First-principles data

Crystal, Symmetry, System, Functional, Remark, Isotropic hyperfine coupling constant a_iso for ¹¹⁵In [MHz], Anisotropic ¹¹⁵In hyperfine interaction constant b (A∥ = a + 2b) [MHz]
bixbyite In2O3, Ia-3, "Ag on In's site, charge +1, spin 1/2, on the In site with 6 O at a mean 2.18 Å, about Ci symmetry, nucleus: In with 6 O at 2.12 to 2.26 Å, 3.34 Å from the atom with the most spin, mean of 2 alike", HSE06 hybrid DFT, the isotropic part lacks core polarization, -14.2, 0.07